Relaxed structures from a DFT study of P substituting for Co at the coincidence interface of Si-terminated CoSi2(111) with bcc Ta(110)

They can include metastable forms and reference structures, such as a clean host or a free molecule. Learned potentials proposed many of the starting structures, and made any amorphous part.

A periodic cell (Co39PSi80Ta64), relaxed in r2SCAN with the first 46 atoms held:
184
Lattice="-7.5171 6.51 0 -11.2757 -6.51 0 -0.9638 0.3663 21.6601" pbc="T T T"
Co -14.222 -3.535 0.444
Co -8.584 -0.28 0.444
Si -12.315 -4.67 0.644
Si -6.677 -1.415 0.644
Si -8.768 -4.629 0.677
Si -3.13 -1.374 0.677
Si -12.531 1.862 0.696
Si -6.893 5.117 0.696
Si -10.67 -1.389 0.8
Si -14.338 -1.29 0.833
Si -5.032 1.866 0.8
Si -8.7 1.965 0.833
Ta -9.664 -2.753 18.799
Ta -4.026 0.502 18.799
Ta -12.078 1.443 18.819
Ta -6.44 4.698 18.819
Ta -12.563 -4.245 18.931
Ta -6.924 -0.99 18.931
Ta -17.401 0.978 18.903
Ta -14.606 2.638 18.903
Ta -11.763 4.233 18.903
Ta -8.968 5.893 18.903
Ta -15.198 -3.142 18.991
Ta -12.2 -1.425 18.959
Ta -14.822 -0.315 18.952
Ta -9.559 0.113 18.991
Ta -6.562 1.83 18.959
Ta -9.183 2.94 18.952
Si -11.538 -5.493 20.914
Si -13.61 -2.161 20.919
Si -5.9 -2.238 20.914
Si -7.972 1.094 20.919
Si -15.421 1.192 20.938
Si -9.783 4.447 20.938
Si -9.727 -1.806 21.067
Si -11.273 0.977 21.098
Si -4.089 1.449 21.067
Si -5.635 4.232 21.098
Co -11.519 -3.186 21.329
Co -5.881 0.069 21.329
Co -7.893 -3.146 21.434
Co -13.409 0.112 21.387
Co -2.255 0.109 21.434
Co -7.771 3.367 21.387
Co -17.198 -0.037 21.517
Co -11.56 3.218 21.517
Si -10.678 -3.492 2.177
Si -6.95 -3.502 2.167
Si -16.332 -0.269 2.218
Si -12.585 -0.232 2.23
Si -5.041 -0.233 2.174
Si -1.318 -0.24 2.163
Si -10.697 2.991 2.221
Si -6.949 3.023 2.229
Si -14.602 -3.439 2.566
Si -8.966 -0.177 2.563
Co -8.835 -4.589 2.932
Co -12.623 -4.518 2.86
Co -6.99 -1.256 2.855
Co -3.202 -1.322 2.932
Co -12.611 1.926 2.97
Co -6.978 5.186 2.951
Co -10.796 -1.351 3.068
Co -14.474 -1.272 3.118
Co -5.16 1.904 3.066
Co -8.842 1.985 3.122
Si -10.74 -5.665 3.696
Si -8.832 -2.433 3.713
Si -5.1 -2.405 3.691
Si -3.201 0.835 3.744
Si -14.48 0.883 3.819
Si -8.847 4.148 3.802
Si -12.631 -2.395 3.894
Si -10.774 0.884 3.872
Si -6.989 0.869 3.891
Si -5.142 4.143 3.858
Si -12.624 -4.577 5.203
Si -8.832 -4.627 5.231
Si -6.975 -1.316 5.193
Si -3.201 -1.333 5.229
Si -10.776 -1.299 5.341
Si -12.628 1.896 5.305
Si -5.14 1.976 5.345
Si -7.007 5.17 5.275
Si -14.512 -1.311 5.402
Si -8.857 1.964 5.394
Co -10.771 -5.703 5.983
Co -8.806 -2.396 5.971
Co -5.13 -2.447 5.97
Co -3.194 0.906 6.023
Co -8.881 4.136 6.118
Co -12.616 -2.451 6.242
Co -10.731 0.844 6.223
Co -14.513 0.857 6.15
Co -5.144 4.127 6.172
Co -6.971 0.817 6.251
Si -10.641 -3.539 6.504
Si -5.01 -0.28 6.531
Si -7.022 -3.492 6.849
Si -8.882 -0.277 6.811
Si -1.397 -0.193 6.848
Si -14.581 -3.47 6.911
Si -16.44 -0.198 6.898
Si -12.666 -0.227 6.925
Si -10.787 3.078 6.873
Si -7.029 3.058 6.944
Si -5.283 -2.397 8.24
Si -8.959 -2.337 8.24
Si -10.917 -5.66 8.266
Si -3.334 0.96 8.288
Si -8.992 4.258 8.324
Si -12.985 -2.303 8.442
Si -14.633 0.946 8.417
Si -10.912 1.016 8.445
Si -7.32 1.02 8.46
Si -5.238 4.182 8.454
Co -11.02 -3.393 8.624
Co -5.45 -0.14 8.647
Co -10.944 3.254 9.237
Co -12.724 -0.198 9.293
Co -1.542 -0.137 9.331
Co -16.569 -0.05 9.285
Co -7.091 3.053 9.339
Co -14.709 -3.419 9.43
Co -7.211 -3.413 9.362
Si -9.327 -4.32 9.668
Si -10.958 -1.579 9.738
Si -3.705 -1.003 9.667
Si -5.238 1.735 9.727
Si -12.593 -4.392 9.839
Si -12.711 1.987 9.832
Si -6.834 -1.253 9.908
Si -14.697 -1.114 9.854
Si -7.086 5.219 9.867
P -9.585 0.326 10.223
Si -9.049 2.928 10.296
Ta -10.993 -3.458 11.786
Ta -13.634 -2.352 11.834
Ta -8.334 -1.85 11.835
Ta -5.338 -0.193 11.796
Ta -18.867 0.287 11.811
Ta -7.898 1.042 11.81
Ta -2.695 1.326 11.803
Ta -13.234 3.491 11.831
Ta -16.288 -1.01 11.899
Ta -13.508 0.536 11.872
Ta -15.986 1.788 11.941
Ta -10.71 2.141 11.95
Ta -10.31 4.967 11.891
Ta -10.994 -0.626 12.012
Ta -5.153 2.69 11.985
Ta -7.678 3.939 12.108
Ta -12.491 -4.305 14.199
Ta -9.669 -2.658 14.214
Ta -6.853 -1.041 14.18
Ta -4.034 0.575 14.21
Ta -17.435 1.005 14.226
Ta -6.621 1.795 14.25
Ta -14.605 2.643 14.226
Ta -11.796 4.241 14.208
Ta -8.967 5.888 14.239
Ta -15.047 -3.083 14.266
Ta -12.299 -1.479 14.271
Ta -14.854 -0.228 14.258
Ta -9.421 0.19 14.274
Ta -12.049 1.379 14.258
Ta -9.22 3.014 14.303
Ta -6.351 4.674 14.322
Ta -11.108 -3.491 16.532
Ta -8.259 -1.848 16.541
Ta -5.475 -0.244 16.519
Ta -18.834 0.188 16.547
Ta -2.619 1.383 16.541
Ta -16.017 1.82 16.541
Ta -13.196 3.434 16.537
Ta -10.387 5.059 16.543
Ta -13.682 -2.286 16.599
Ta -16.243 -1.031 16.582
Ta -10.857 -0.65 16.576
Ta -13.45 0.56 16.556
Ta -8.037 0.985 16.601
Ta -10.614 2.206 16.575
Ta -5.215 2.603 16.576
Ta -7.815 3.819 16.576
